DFT results

| Formula | Space group | Functional | Density [g cm⁻³] | Energy above the lowest-energy combination of other phases [meV atom⁻¹] |
|---|---|---|---|---|
| Mn2FeCl6 | P-421m | r²SCAN+U | 3.11 | 24 |
| NbSiBr7 | P3 | r²SCAN+D4 | 3.96 | 26 |